r2SCAN meta-GGA run on Rh3PdZn4 (space group I4/mmm) finished: reflectance (450 nm) = 51 %, reflectance (550 nm) = 54 %, reflectance (633 nm) = 53 %, reflectance (650 nm) = 53 %
r2SCAN meta-GGA run on MgHf2Rh2 (space group P4/mbm) finished: reflectance (450 nm) = 47 %, reflectance (550 nm) = 44 %, reflectance (633 nm) = 42 %, reflectance (650 nm) = 42 %
r2SCAN meta-GGA run on Pd3PtAl4 (space group R3) finished: reflectance (450 nm) = 47 %, reflectance (550 nm) = 45 %, reflectance (633 nm) = 56 %, reflectance (650 nm) = 58 %
r2SCAN meta-GGA run on Ta3Nb3Sn2 (space group Pmm2) finished: reflectance (450 nm) = 52 %, reflectance (550 nm) = 55 %, reflectance (633 nm) = 56 %, reflectance (650 nm) = 56 %